## (101) surface of α-cristobalite SiO2 with 4.9 Q³ silanols per nm², reaction O-H* + Si2H6 → O-SiH2(SiH3)* + H2 (first ligand exchange), A_cell = 1.63 nm²
RPBE//r²SCAN+rVV10 results
remark: r2SCAN+rVV10 missed its lab check on barriers
energy barrier relative to the adsorbed reactants: 1.63 eV
energy of the transition state with respect to the infinitely separated reactants: 1.89 eV
reverse barrier from the adsorbed products: 2.23 eV
effective activation barrier E_eff (maximum height of any state above any preceding state, desorption included): 1.89 eV